First-principles data

PET-MAD-S 1.6 (machine-learned potential) gives CGaMo₂ MAX phase (No. 194) an enthalpy of formation of -0.15 eV atom⁻¹. mBEEF gives CrSb3Se4S4 (C2/m) (remark: doubtful: it includes the strain energy of another functional's geometry) an enthalpy of formation of -0.27 eV atom⁻¹.